Computed values

PBE gives the neutral Va(N) defect (site 2 of 3) in Ga₂Al₂N₃P in Pmm2 (32-atom cell, μi = μi(pure element)) (remark: doubtful: it includes the strain energy of another functional's geometry) a formation energy of 3.70 eV. PBEsol gives Y₂ScTl₉ in P3̄m1 a volume of 25.1 Å³ per atom. PBE predicts that the As(O) defect in sinoite (Si₂N₂O) (1 of 6 replaced) (remark: doubtful: it includes the strain energy of another functional's geometry) has a substitution energy of 6.60 eV. PBE gives the Ag(Cu) defect in CuCo₂S₄ in I4₁/amd (1 of 4 replaced) a density of states within about 0.4 eV of the Fermi level of 0.459 states/eV per atom. PBE gives Ge₂Hf₃SiN₈ in Pm (remark: doubtful: it includes the strain energy of another functional's geometry) a formation energy of -0.85 eV per atom. vdW-DF-cx gives Cu₂SiO₄ in I4₁/amd a magnetic moment of 0.00 μB per atom. PW91 gives the (112̄0) surface plane of ZnSiN₂ in P3m1 (film thickness 9.1 Å) an electron affinity of 4.02 eV. PBEsol gives AuBeSb in Cmc2₁ a density of states within about 0.4 eV of the Fermi level of 0.161 states/eV per atom. PET-MAD-S 1.6+D3(BJ) (machine-learned potential) gives In₄TeSeS₂ in Cm a shear modulus (Hill average) of 13.91 GPa, a Young's modulus (Hill average) of 35.41 GPa and a Poisson's ratio (Hill average) of 0.273. PBE predicts that the (010) surface of TiPtGe2 in Pmc21 (6.5 Å film) has a mean distance to the nearest neighbour of 2.528 Å, a distance between the film's outermost nuclei of 4.785 Å and a shortest distance between two atoms of 2.459 Å. r2SCAN predicts that the Bi(Ge) defect in α-cristobalite GeO₂ (1 of 8 replaced) has a net spin moment of the cell of 1 μB and a largest spin moment on one atom of 0.270 μB. r2SCAN gives Rb₂ZnNiCl₆ in P3̄ a lattice constant a of 7.012 Å and a lattice constant c of 5.946 Å. r2SCAN predicts that the (010) surface of HfTaNbC3 in Imm2 (4.5 Å film) has a mean distance to the nearest neighbour of 2.164 Å, a distance between the film's outermost nuclei of 2.314 Å and a shortest distance between two atoms of 2.103 Å. PBE predicts that a (101̄0)-oriented film of NaHg₂ (with a thickness of about 14 Å) has a work function of 3.83 eV. LDA predicts that a 2D sheet of Pb₂Sn₂Se₅S (remark: doubtful) has a work function of 5.83 eV. HSE06 gives a 2D sheet of BiScSb₂Se₂Te₄ (remark: doubtful) an ionization energy of 5.75 eV. PBE predicts that Sn₃Si₄ in R3m has a calculated gap between filled and empty levels of 0.000 eV. PBE gives Al substituting for Si (site 2 of 3) in Ge3Si3N8 in Pm (1 in 6) (remark: doubtful: it includes the strain energy of another functional's geometry) a substitution energy of 0.92 eV. PBE predicts that MoSi₃C₄ in P4̄3m (remark: not the ground state; doubtful) has a magnetic moment of 0.21 μB per atom. PBE predicts that the (112̄0) surface plane of 2H-ScCuO₂ (film thickness 4.9 Å) has a mean distance to the nearest neighbour of 1.888 Å, a distance between the film's outermost nuclei of 3.112 Å and a shortest distance between two atoms of 1.833 Å. PBE+D3(BJ) gives the B(Be) defect in BeBr₂ in C2/c (1 of 10 replaced) a net spin moment of the cell of 0.999 μB. PW91 predicts that the (010) surface of PtPdGe2 in Pmn21 (11.4 Å film) (remark: doubtful: it includes the strain energy of another functional's geometry) has a surface energy of 1.18 J/m². PBEsol gives the neutral Pᵢ defect in NaSnP in P6₃mc (24-atom cell, μi = μi(pure element)) (remark: doubtful: it includes the strain energy of another functional's geometry) a formation energy of 1.43 eV. PBEsol gives InGaNAs in P3m1 a lattice constant a of 3.746 Å and a lattice constant c of 6.188 Å. PBE gives the (100) surface plane of C38-type MnAlGe (film thickness 9.6 Å) (remark: doubtful: it includes the strain energy of another functional's geometry) a surface energy of 1.37 J/m². PBE predicts that the neutral Va(Pt) defect in RhPt in P4/mmm (cell size N_atoms = 32) has a mean outward shift of the defect site's first shell of neighbours of -0.061 Å and a largest shift of a host atom of 0.074 Å. PBE predicts that the (110) surface plane of zinc-blende GaAs (film thickness 6.1 Å) has an ionization energy of 5.00 eV. As measured, it has an ionisation energy of 5.4 eV (single crystal, (110) face, cleaved surface, photoelectric yield spectra). PBE predicts that NbW₂CrP₂ in P4mm has a density of states within about 0.2 eV of the Fermi level of 0.540 states/eV per atom, a shear modulus (Hill average) of 122.7 GPa, a Young's modulus (Hill average) of 301.5 GPa, an elastic constant C11 of 368.3 GPa, an elastic constant C12 of 118.7 GPa and an elastic constant C13 of 87.66 GPa. PBEsol gives the neutral Va(N) defect (site 7 of 8) in SiGe₅N₈ in Pm (28-atom cell, μi = μi(pure element)) (remark: doubtful) a formation energy of 3.02 eV. PET-OMAD-S (machine-learned potential) predicts that the (001) surface plane of In in I4/mmm (film thickness 18.0 Å) (remark: doubtful) has a surface energy of 0.44 J/m². When In (I4/mmm) is measured, the mean surface energy is 0.63 J/m² (generally measured just below the melting point). PBEsol gives Ge₃Si₂C in P3m1 a density of states within about 0.4 eV of the Fermi level of 0.112 states/eV per atom. PBEsol predicts that awaruite (Ni₃Fe) (remark: doubtful) has a mean Fermi velocity of 2.884 10⁵ m/s.